DFT results

Compound, Space group, System, Method, Remark, Result
GaN, -, "(Li_{i} + Li_{Ga}) complex, charge 0, spin 1/2, about Cs symmetry, nucleus: Ga with 4 N at 1.94 to 1.95 Å, 4.36 Å from the atom with the most spin, mean of 2 alike", HSE06, -, quadrupole coupling eQVzz/h of ⁶⁹Ga 3.52 MHz; field-gradient asymmetry η 0.39; net spin on the atom (in its Voronoi cell) 0.001 electrons; net s spin on the atom (in its PAW sphere) -0.001 electrons; net p spin on the atom (in its PAW sphere) 0.001 electrons; net d spin on the atom (in its PAW sphere) 0.001 electrons
beta-Ga2O3, "C2/m, #12", "(Cl_{O} + C_{O}) complex, charge 0, spin 1/2, on the O site with 3 Ga at a mean 1.91 Å and the O site with 4 Ga at a mean 2.01 Å, about Cs symmetry, nucleus: Ga with 4 O at 1.95 to 2.14 Å, 1 C at 1.97 Å and 1 Cl at 2.48 Å, 1.97 Å from the atom with the most spin, mean of 2 alike", r2SCAN on HSE06 geometries, this charge is never the stable one, quadrupole coupling eQVzz/h of ⁶⁹Ga -51.2 MHz; net spin on the atom (in its Voronoi cell) 0.002 electrons